Si(001)-(2×1)-F surface, reaction H2(g) + F* → H* + HF(g) (exchange with a surface group; the two bonds swap partners) at a surface Si atom, 2.36 nm² supercell | rev-vdW-DF2//r²SCAN+rVV10 (remark: not checked against measurements) | forward reaction barrier from the adsorbed state: 1.97 eV | energy of the transition state above the separated reactants: 1.91 eV | barrier for the back reaction of the adsorbed products: 1.34 eV | overall reaction barrier, maximum energy rise from any state to a subsequent state, including product desorption: 1.97 eV
Si(001)-(2×1)-Cl surface, reaction SiH4(g) + Cl* → SiH3* + HCl(g) (exchange with a surface group; the two bonds swap partners) at a surface Ge atom next to Ge, 2.36 nm² supercell | HSE06-D3(BJ)//r²SCAN+rVV10 (remark: not checked against measurements; other bonds change too) | forward reaction barrier from the adsorbed state: 1.57 eV | energy of the transition state above the separated reactants: 1.39 eV | barrier for the back reaction of the adsorbed products: 1.20 eV
a-SiO₂ in the dried state (surface concentration of free OH: 1.4/nm²) with Si sites that are strained and exposed, reaction C4H9S* → C4H8 + SH* at a full inhibitor layer of butanethiol (bound by BuSH → C4H9S* + H*; 0.7 per nm²), surface cell area 1.45 nm² | rev-vdW-DF2//r²SCAN+rVV10 (remark: r2SCAN+rVV10 missed its lab check on layers' densities and losses; one patch of a glass that a learned potential made; the slab has a lower form) | activation energy (E_act): 2.29 eV | reaction energy to the adsorbed products: 0.84 eV | reaction energy after desorption of the gaseous product: 1.23 eV | energy of desorption of the volatile product: 0.39 eV
bare Ru(0001) slab, reaction Zr(NMe2)4 → Zr(NMe2)3* + NMe2* (Zr(NMe2)4 = tetrakis(dimethylamido)zirconium), surface cell area 1.01 nm² | r²SCAN+rVV10 (remark: this method missed its lab check on barriers; crowded by its periodic images) | transition-state energy relative to the adsorbed state: 0.75 eV | saddle-point energy relative to the isolated reactants: -3.35 eV
Mo(110), with half a layer of O in threefold hollows (2×1), reaction BuSH → SBu* + H* (by S-H scission, on the surface's metal atoms; BuSH = butanethiol), 1.12 nm² cell | rev-vdW-DF2//r²SCAN+rVV10 (remark: r2SCAN+rVV10 missed its lab check on barriers) | transition-state energy relative to the adsorbed state: 0.35 eV | saddle-point energy relative to the isolated reactants: -0.94 eV
pristine α-Al₂O₃(0001), ligand transfer O* + Hhfac → O-H* + hfac*, which hands hfac to a top Al atom (originally bonded to 3 O), 1.37 nm² supercell | RPBE//r²SCAN+rVV10 (remark: not checked against measurements; a barrierless path may exist; a higher saddle may lie on the way; a lower path may exist; the saddle covers only a later part of the step; the saddle may be that of another motion) | activation barrier relative to the initial state: 0.52 eV | ΔETS (relative to the separated reactants): -0.49 eV | overall barrier (largest rise from any state to a later one): 0.56 eV
amorphous Si3N4 with 4.3 NH2 and 4.3 NH per nm², reaction NH2* + EtOH → OEt* + NH3 (EtOH = ethanol), 1.16 nm² cell | HSE06-D3(BJ)//r²SCAN+rVV10 (remark: r2SCAN+rVV10 missed its lab check on barriers; its edge-sharing tetrahedra may be unusually reactive; one patch of a glass that a learned potential made; the slab has a lower form) | transition-state energy relative to the adsorbed state: 1.69 eV | saddle-point energy relative to the isolated reactants: 0.81 eV
bare TiN(100) slab, reaction [C6H6N]* + Zr(NMe2)4 → NMe2* + [C6H6N]Zr(NMe2)3 (Zr(NMe2)4 = tetrakis(dimethylamido)zirconium) at a full inhibitor layer of aniline (bound by aniline → C6H6N* + ½ H2; 4.5 per nm²), surface cell area 1.78 nm² | optB88-vdW//r²SCAN+rVV10 (remark: not checked against measurements; from a constrained structure, not a true saddle; its electronic state is in doubt) | transition-state energy relative to the adsorbed state: 4.29 eV
adsorbate-free Ge(001)-(2×1), reaction GeCl4(g) → GeCl3* + Cl* (dissociative adsorption; the two halves go to facing atoms of two dimer rows) at whichever two nearby dimer atoms give the lowest path (bare Ge and bare Ge), 2.56 nm² supercell | RPBE//r²SCAN+rVV10 (remark: r2SCAN+rVV10 missed its lab check on barriers; a barrierless path may exist) | forward reaction barrier from the adsorbed state: 0.18 eV | energy of the transition state above the separated reactants: 0.47 eV | barrier for the reverse reaction: 1.51 eV | overall energy barrier (largest rise from any state to a later one): 0.47 eV
2×1-reconstructed clean Si(001) surface at +1.5% biaxial in-plane strain, reaction C (second layer) + Si (top layer) → C (top layer) + Si (second layer) (direct exchange between the top two layers; the two bonded atoms swap places directly, with no adatom or vacancy to help), 2.44 nm² supercell | RPBE//r²SCAN+rVV10 (remark: not checked against measurements) | reaction barrier starting from an intermediate, E_act: 1.62 eV | barrier for the reverse reaction: 2.07 eV | overall energy barrier (largest rise from any state to a later one): 1.63 eV
vitreous Y₂Si₂O₇, reaction Si-O + H2O → Si-OH + H-O of one molecule with one Si-O bond, single typical site, bond length 1.64 Å, target Si coordination: 4 O, leaving O coordination: 1 Si and 2 Y, angles to the bond at O: 97°, 124° | rev-vdW-DF2 on r²SCAN+rVV10 geometries (remark: barely checked against measurements; a learned potential made the glass; other bonds change too; probably about 0.2 eV too low, to judge by coupled cluster on molecules; the search is unsure in glasses with a metal; the highest of 2 saddles; includes the molecule's move from another atom, where it may react more easily; a higher saddle may lie on the way) | transition-state energy above the molecule's lowest state beside the bond: 1.41 eV
amorphous HfO₂ with 6.7×10¹⁴ OH/cm², reaction BuCCH → C6H9* + H* (by C-H scission; BuCCH = 1-hexyne), surface cell area 1.19 nm² | rev-vdW-DF2//r²SCAN+rVV10 (remark: r2SCAN+rVV10 missed its lab check on barriers; one patch of a glass that a learned potential made) | transition-state energy relative to the adsorbed state: 1.08 eV | saddle-point energy relative to the isolated reactants: 0.22 eV